{"compound": "AlN", "system": "Ti_Al-O_N complex, charge +1, spin 1/2, about Cs symmetry, nucleus: Al with 4 N at 1.87 to 1.91 Å, 2.98 Å from the atom with the most spin, mean of 2 alike", "method": "DD-PBE0 on HSE06 geometries", "²⁷Al nuclear quadrupole coupling constant (NQCC) [MHz]": 4.17, "local spin population from Voronoi analysis [electrons]": 0.002}
{"compound": "α-Al2O3", "space_group": "R-3c", "system": "bismuth replacing aluminum, charge +1, spin 1/2, about C3 symmetry, nucleus: Al with 6 O at 1.80 to 1.98 Å, 2.96 Å from the atom with the most spin, mean of 3 alike", "method": "r2SCAN on HSE06 geometries", "²⁷Al nuclear quadrupole coupling constant (NQCC) [MHz]": -3.52, "local spin population from Voronoi analysis [electrons]": -0.002}